Simulation summary

According to rev-vdW-DF2, the reaction SiFI* → SiI* + F* on Ni/Si-terminated NiSi(010) (axes b < a < c) (remark: a much lower path may exist) has a F-Si distance in the transition state (breaking bond) of 2.32 Å, a magnitude of the transition state's imaginary frequency (rigid slab) of 51 cm-1, a net Bader charge on the adsorbate in the transition state of -0.55 e and a zero-point correction to the forward barrier of -0.03 eV.